Calculated properties

C-substituted anatase TiO2 (1 C on Ti sites per 16 formula units) (stress-free, space group P1, the ideal anatase cell's axes a ≤ b) was studied in PBEsol on r²SCAN+rVV10 geometries (remark: not checked against measurements), where its mean Born effective charge of O along a equals -3.06 e, its mean Born effective charge of O along b equals -2.92 e and its mean Born effective charge of O along c equals -2.68 e.

Within PBEsol on r²SCAN+rVV10 geometries, the layered Ruddlesden-Popper perovskite Sr5Hf4O13 (fully relaxed, space group Cmc2_1, axes of the ideal Ruddlesden-Popper cell with a ≤ b) (remark: not checked against measurements) is found to have a mean Born effective charge of O along a of -2.70 e, a mean Born effective charge of O along b of -2.70 e and a mean Born effective charge of O along c of -2.66 e.